With DFT (PBE), we obtain for WPbSi2O8 (Pmmm) a formation energy from the elements of -1.64 eV/atom.
With DFT (PBE), we obtain for AuAg$_8$In$_2$Sb (Amm2, orthorhombic) (-1.6% biaxial strain in the (001) plane) a lattice constant a of 4.119 Å, a unit-cell edge length b of 6.057 Å, a c-axis length of 18.55 Å, a density ρ of 10.13 g/cm³, a ⟨d$_{NN}$⟩ of 2.944 Å and a shortest bond length from Sb to its first coordination sphere of 3.010 Å.
Calculations on Al$_3$As$_2$Sb (I$\bar{4}$m2, tetragonal) with DFT (PBE) yield a bulk modulus K of 60 GPa.
Calculations on Ni$_3$ISn$_2$N (R3m, rhombohedral) (-1% uniaxial strain along [1-100]) with vdW-DF-cx yield an electronic density of states near the Fermi level (within about 0.2 eV) of 0.468 states/eV per atom.